Calculated properties

| Crystal | Symmetry | Case | Theory | Remark | Result |
|---|---|---|---|---|---|
| NH2-terminated α-cristobalite SiO2(101) (4.9 NH2/nm²) | - | band of the Si-N stretch of NH2 bonded to Si (one mode per cell) at the reacting site after the step N-H* + Hf(NEtMe)4 → N-Hf(NEtMe)3* + HNEtMe, simulation cell of 1.6 nm² | rev-vdW-DF2 | such values missed their lab check in r2SCAN+rVV10; one of several forms of this termination; the product may have lower forms | vibrational frequency in the harmonic approximation 900 cm-1 |
| amorphous InGaZnO4 with 6.9 OH per nm² | - | band of the bend of OH bonded to Ga and In (mixed with the bend of OH bonded to two Zn; the 3rd highest in wavenumber of 3 such; one mode per cell) at the reacting site before the step O-H* + O-AlMe2* → (O)2AlMe* + CH4 (earlier: AlMe3 monomer binds at O-H and loses Me as CH4), 1.2 nm² cell | rev-vdW-DF2 | such values missed their lab check in r2SCAN+rVV10; one small patch, and a learned potential made the glass | vibrational frequency in the harmonic approximation 727 cm-1 |
| C | Fd-3m | Ge on C's site next to interstitial C, charge -2, Cs symmetry, local vibrational mode: the highest of 5 found about its light atoms, mainly a stretch of C-C | HSE06 at r²SCAN's lattice | the defect has a further local mode, which wasn't calculated | vibrational frequency in the harmonic approximation 1869 cm-1 |
| clean W(110) surface | - | band of the rock of CH3 bonded to C (mixed with the C-C stretch of CH3 bonded to C; the lower in wavenumber of 2 such; one mode per cell) at the reacting site after the step EtSH → SEt* + H* (EtSH dissociates at a bond to H), simulation cell of 1.1 nm² | r²SCAN+rVV10 | such values missed their lab check in r2SCAN+rVV10; the product may have lower forms | vibrational frequency in the harmonic approximation 965 cm-1; harmonic frequency with H replaced by D 744 cm-1 |
| alpha-quartz GeO2 | P3121 | interstitial H next to interstitial H, charge 0, C2 symmetry, local vibrational mode: the 2nd highest of 5, a rattling of H2 mixed with its rotation, which is far from harmonic, in a phonon gap | HSE06 at r²SCAN's lattice | its lab check passed, but had no case like this | vibrational frequency in the harmonic approximation 781 cm-1 |
| OH-terminated α-Al2O3(0001) with 15.3 bridging OH nm⁻² | - | band of the antisymmetric deformation of CH3 bonded to N (mixed with the antisymmetric deformation of CH3 bonded to Si; 4 modes per cell) at the reacting site before the step O-H* + O-SiMe2(NMe2)* → (O)2SiMe2* + HNMe2 (earlier: SiMe2(NMe2)2 binds at O-H and loses NMe2 as HNMe2), simulation cell of 1.4 nm² | rev-vdW-DF2 | such values missed their lab check in r2SCAN+rVV10 | harmonic freq. (intensity-weighted avg.) 1449 cm-1 |
| 4H-SiC(0001):OH (1 OH per top Si) | - | band of the Si-O stretch of OH bonded to Si (the lower in wavenumber of 2 such; 8 modes per cell) at the reacting site before the step O-H* + MoO2Cl2 → O-MoO2Cl* + HCl, simulation cell of 1.0 nm² | DFT (PBEsol) | an idealized termination | harmonic freq. (intensity-weighted avg.) 833 cm-1 |
| clean (2 × 1) Si(001) surface | - | band of the Si-C stretch of CH3 bonded to Si (one mode per cell) at the reacting site after the step SiH3CH3(g) → SiH2CH3* + H* (at the two atoms of one dimer (bare Si and bare Si)), simulation cell of 2.4 nm² | r²SCAN+rVV10 | the product may have lower forms | vibrational frequency in the harmonic approximation 709 cm-1; harmonic frequency with H replaced by D 630 cm-1 |
| clean Mo(110) surface | - | band of the C-H stretch of CH3 bonded to N (the higher in wavenumber of 2 such; 2 modes per cell) at the reacting site before the step NMe2* + H* → HNMe2 (earlier: HNMe2 dissociates at a bond to H), simulation cell of 1.1 nm² | rev-vdW-DF2 | such values missed their lab check in r2SCAN+rVV10 | harmonic freq. (intensity-weighted avg.) 2896 cm-1 |
| hexagonal lanthanum(III) oxide | - | defect pair of La-site Si and a H interstitial defect, charge -2, C1 symmetry, local vibrational mode: the highest of 5 | RPBE at r²SCAN's lattice | the structure may be metastable in r2SCAN | vibrational frequency in the harmonic approximation 1053 cm-1 |
| zircon (ZrSiO4) | - | defect pair of O-site F and a H interstitial defect, charge 0, C1 symmetry, local vibrational mode: the 2nd highest of 4, a bend or wag of H across its bond to Si | RPBE at r²SCAN's lattice | - | vibrational frequency in the harmonic approximation 1339 cm-1 |
| O/Ir(111) at θ = 1/4 ML, fcc hollow sites, (2×2) | - | band of the antisymmetric C-H stretch of CH3 bonded to C (2 modes per cell) at the reacting site after the step Ru(EtCp)2 → C14H17Ru* + H* (Ru(EtCp)2 dissociates at a C-H bond of an ethyl's CH3), simulation cell of 1.0 nm² | r²SCAN+rVV10 | such values missed their lab check in r2SCAN+rVV10; the product may have lower forms | harmonic freq. (intensity-weighted avg.) 3083 cm-1; 0→1 transition wavenumber (Morse oscillator estimate) 2954 cm-1; harmonic frequency with H replaced by D 2283 cm-1 |
| Ru(0001), with a quarter layer of O in hcp hollows (2×2) | - | band of the C-C stretch of CH bonded to two C and Ru (the 3rd highest in wavenumber of 3 such; 3 modes per cell) at the reacting site after the step RuCp2 → C10H9Ru* + H* (RuCp2 dissociates at a C-H bond of a ring), 1.0 nm² cell | DFT (PBEsol) | such values missed their lab check in r2SCAN+rVV10; the product may have lower forms | harmonic freq. (intensity-weighted avg.) 1095 cm-1 |
| zincblende indium(III) phosphide | - | defect pair of In-site B and a H interstitial defect, charge -1, C3v symmetry, local vibrational mode: the 2nd highest of 7 found about its light atoms, a bend or wag of H across its bond to B, 2-fold degenerate | RPBE at r²SCAN's lattice | the defect has a further local mode, which wasn't calculated | harmonic vibrational frequency (64-site supercell, single k-point) 945 cm-1 |
| hydroxyl-terminated monoclinic HfO2(-111) with 2.3 terminal and 2.3 bridged OH per nm² | - | band of the bend of OH bonded to two Hf (the lower in wavenumber of 2 such; one mode per cell) at the reacting site before the step O-H* + GaEt3 → O-GaEt2* + C2H6, simulation cell of 1.3 nm² | r²SCAN+rVV10 | such values missed their lab check in r2SCAN+rVV10 | vibrational frequency in the harmonic approximation 943 cm-1; harmonic frequency with H replaced by D 686 cm-1 |
| clean Cu(111) surface | - | band of the bend of CH bonded to two C and Cu (the 5th highest in wavenumber of 8 such; one mode per cell) at the reacting site after the step RuCp2 → Ru(C5H5)* + C5H5*, simulation cell of 0.9 nm² | rev-vdW-DF2 | such values missed their lab check in r2SCAN+rVV10; the product may have lower forms | vibrational frequency in the harmonic approximation 822 cm-1 |
| bare MgO(100) | - | band of the antisymmetric C-H stretch of CH3 bonded to Mg and Si (mixed with the antisymmetric C-H stretch of CH3 bonded to Si; 2 modes per cell) at the reacting site after the step SiMe3(NMe2) → SiMe3* + NMe2*, 1.4 nm² cell | rev-vdW-DF2 | such values missed their lab check in r2SCAN+rVV10; the product may have lower forms | harmonic freq. (intensity-weighted avg.) 2980 cm-1 |
| rutile SnO2 | P42/mnm | N on O's site next to Zn on Sn's site, charge +3, C1 symmetry, local vibrational mode: the 2nd highest of 3, an asymmetric O-N-O stretch | RPBE at r²SCAN's lattice | its lab check passed, but had no case like this | vibrational frequency in the harmonic approximation 1124 cm-1 |
| (0001) surface of β-Si3N4 bearing 6.0 NH2 and 6.0 NH per square nanometer | - | band of the scissor of NH2 bonded to Hf (mixed with the scissor of NH2 bonded to Hf and Si; 2 modes per cell) at the reacting site after the step N-H* + N-Hf(NH2)3* → (N)2Hf(NH2)2* + NH3 (earlier: HfCl4 binds at N-H and loses Cl as HCl, then NH3 replaces the grafted group's Cl with NH2, releasing HCl (three times)), simulation cell of 1.5 nm² | r²SCAN+rVV10 | such values missed their lab check in r2SCAN+rVV10; the product may have lower forms | harmonic freq. (intensity-weighted avg.) 1538 cm-1; harmonic frequency with H replaced by D 1141 cm-1 |
| clean AlN(10-10) slab | - | band of the Al-N stretch of N bonded to Al and two C (mixed with the symmetric N-C stretch of CH3 bonded to N; one mode per cell) at the reacting site after the step SiMe3(NMe2) → SiMe3* + NMe2*, simulation cell of 0.9 nm² | rev-vdW-DF2 | the product may have lower forms | vibrational frequency in the harmonic approximation 614 cm-1 |
| calcium fluoride | Fm-3m, no. 225 | defect pair of F-site O and F-site O, charge +1, D2h symmetry, local vibrational mode: the highest of 2, mainly a stretch of O-O | r2SCAN meta-GGA | - | vibrational frequency in the harmonic approximation 1184 cm-1; harmonic wavenumber ν̃ of the doubly ¹⁸O-labelled defect (both ¹⁶O replaced) 1116 cm-1 |
| zinc-blende GaAs | F-43m | B on Ga's site next to interstitial H, charge +1, Cs symmetry, local vibrational mode: the 2nd highest of 6, shared by the defect's B and H | HSE06 at r²SCAN's lattice | the structure may be metastable in r2SCAN | harmonic vibrational frequency (64-site supercell, single k-point) 638 cm-1 |
| ordered Hf0.5Zr0.5O2 | Pc, no. 7 | defect pair of a H interstitial defect and a H interstitial defect, polar orthorhombic phase, Hf and Zr in alternate (001) planes, charge -2, C1 symmetry, local vibrational mode: the 3rd highest of 6 | r2SCAN meta-GGA | - | vibrational frequency in the harmonic approximation 1365 cm-1; harmonic vibrational frequency (96-site supercell, single k-point) 1367 cm-1; harmonic vibrational frequency of the doubly deuterated defect (both H → D) 983 cm-1 |